DFT results

Task: estimate the r²SCAN+rVV10 result for the reaction [C2H5S]* + Mo(CO)6 → [C2H5S]Mo(CO)5* + CO at a full inhibitor layer of ethanethiol (bound by EtSH → C2H5S* + ½ H2; 5.0 per nm²), less one molecule per cell, on bare TiN(100) surface (surface cell area 1.78 nm²).
Answer: atoms-in-molecules (AIM) charge of the reacting S atom at the transition state -0.54 e, atoms-in-molecules (AIM) charge of the reacting Mo atom at the transition state 1.44 e and atoms-in-molecules (AIM) charge of the reacting C atom at the transition state 1.09 e

Q: What does r²SCAN+rVV10 give for the reaction C2H5S* → C2H4 + SH* at a full inhibitor layer of diethyl disulfide (bound by Et2S2 → 2 C2H5S*; 2.5 per nm²) on pristine Ru(0001) (surface cell area 1.57 nm²) (remark: the saddle may be that of another motion)?
A: The atoms-in-molecules (AIM) charge of the reacting S atom at the transition state is -0.58 e and the atoms-in-molecules (AIM) charge of the reacting H atom at the transition state is 0.16 e.

Q: What does r²SCAN+rVV10 give for the reaction C4H9S* + H2O → BuSH + OH* at a full inhibitor layer of butanethiol (bound by BuSH + OH* → C4H9S* + H2O; 5.7 per nm²) on wurtzite CoO(0001) with 5.7 bridging OH per nm² (a model of cobalt's native oxide) (1.40 nm² cell)?
A: The atoms-in-molecules (AIM) charge of the reacting S atom at the transition state is -0.40 e, the atoms-in-molecules (AIM) charge of the reacting O atom at the transition state is -1.22 e and the atoms-in-molecules (AIM) charge of the reacting H atom at the transition state is 0.34 e.